Computed values

Within HSE06, the (121) surface of botallackite (Cu<sub>2</sub>(OH)<sub>3</sub>Cl) (terminated by 3 O, with H<sub>3</sub>Cl beneath, from the bulk band edges) is found to have an EA of 3.55 eV.
A substitutional calcium impurity at the carbon site in 4H-SiC [#186] (site 2b at 1/3 2/3 0.44, in the growth that favours it most) was studied in r2SCAN with HSE06 band edges, where its E<sub>form</sub> at the VBM (q = +4) equals 6.14 eV, its E<sub>form</sub> at the VBM (q = +3) equals 6.54 eV, its E<sub>form</sub> at the VBM (q = +2) equals 7.61 eV, its E<sub>form</sub> at the VBM (q = 0) equals 11.46 eV, its E<sub>form</sub> at the VBM (q = -1) equals 14.21 eV and its E<sub>form</sub> at the VBM (q = -2) equals 17.04 eV.
A substitutional aluminum impurity at the hafnium site in rutile HfO<sub>2</sub> was studied in r2SCAN with HSE06 band edges (remark: further charges may be stable), where its no. of unpaired e⁻ (charge 0) equals 1 and its no. of unpaired e⁻ (charge -1) equals 0.00.
A substitutional fluorine impurity at the sulfur site in ordered SrSe<sub>0.2</sub>S<sub>0.8</sub> [#12] (site 4i at 0.2 0 0.3) was studied in r2SCAN+rVV10 with HSE06 band edges (remark: further charges may be stable), where its (0/1+) defect level above the top of the valence band equals 3.24 eV and its (0/1+) defect level below the bottom of the conduction band equals 0.05 eV.
The complex formed by a substitutional nitrogen impurity at the oxygen site and a substitutional indium impurity at the zinc site in wurtzite ZnO [#186] was studied in HSE06 (remark: the host may rearrange around N_O(+3)), where its binding energy of the complex (positive means attraction) for Fermi level at the valence band maximum equals -1.37 eV.
The complex formed by a substitutional zinc impurity at the gallium site and a substitutional beryllium impurity at the gallium site in β-Ga<sub>2</sub>O<sub>3</sub> was studied in r2SCAN (remark: the host may rearrange around Be_Ga–Zn_Ga(+1)), where its (0/1+) defect level above the top of the valence band equals -0.04 eV.
Within HSE06, Tm<sub>2</sub>OS<sub>2</sub> (100) [#14] (S-terminated, with Tm beneath, from the bulk band edges) (remark: 4f levels left out) is found to have an E<sub>vac</sub> − E<sub>VBM</sub> of 5.75 eV.
A hydrogen interstitial in rutile TiO<sub>2</sub> [#136] (in the growth that favours it most) was studied in r2SCAN with HSE06 band edges (remark: further charges may be stable), where its E<sub>form</sub> at the VBM (q = +1) equals -1.84 eV and its E<sub>form</sub> at the VBM (q = 0) equals 1.38 eV.
Within r2SCAN, a random alloy of Y0.208Lu1.792O3 [Ia-3] is found to have a ΔE<sub>mix</sub> of 1.2 meV atom⁻¹, an interaction parameter of mixing Ω<sub>mix</sub> of 0.032 eV per shared site, a crystal density of 9.02 g/cm3 and a relative volume of mixing ΔV<sub>mix</sub>/V<sub>Vegard</sub> of 0.0 %.
A substitutional fluorine impurity at the selenium site in zinc blende CdSe [#216] was studied in r2SCAN+rVV10 with HSE06 band edges, where its (0/1+) defect level above the top of the valence band equals 1.51 eV and its (0/1+) defect level below the bottom of the conduction band equals 0.01 eV.
BiCmCl<sub>6</sub> [#5] was studied in r2SCAN+rVV10, where its E<sub>hull</sub> equals 65 meV atom⁻¹, its cohesive energy per atom equals 3.69 eV/atom, its crystal density equals 4.44 g/cm3, its net magnetic moment equals 7 μB per formula unit and its formation energy per atom including spin-orbit coupling equals -1.799 eV/atom.
The complex formed by a substitutional scandium impurity at the aluminum site and a substitutional hafnium impurity at the aluminum site in wurtzite AlN [#186] was studied in HSE06, where its (0/1+) defect level above the top of the valence band equals 4.43 eV, its (0/1+) defect level below the bottom of the conduction band equals 1.17 eV, its (1-/0) defect level above the top of the valence band equals 5.19 eV and its (1-/0) defect level below the bottom of the conduction band equals 0.40 eV.
Within r2SCAN+rVV10 on a learned potential's paths, S migration by the vacancy mechanism in InSbS3 [Pnma] (charge: -2, path: the easiest that leads in all three directions) is found to have a 3D migration barrier of 1.08 eV.
Within r2SCAN, MoMn<sub>2</sub>P<sub>12</sub> (10-1) [#15] (P-terminated, with 3 P beneath, from the bulk band edges) is found to have an E<sub>vac</sub> − E<sub>VBM</sub> of 5.39 eV.
LiTi3Cl8 [Cm] was studied in r2SCAN+U+rVV10, where its exfoliation energy per unit area equals 12.3 meV Å⁻², its E<sub>exf</sub> equals 46 meV atom⁻¹, its ionisation energy I of the free-standing layer equals 5.31 eV and its monolayer electron affinity equals 5.08 eV.
A native oxygen interstitial in bismoclite (BiOCl) was studied in r2SCAN+rVV10 with HSE06 band edges, where its no. of unpaired e⁻ (charge +2) equals 0.00, its no. of unpaired e⁻ (charge +1) equals 1, its no. of unpaired e⁻ (charge 0) equals 0.00 and its no. of unpaired e⁻ (charge -2) equals 0.00.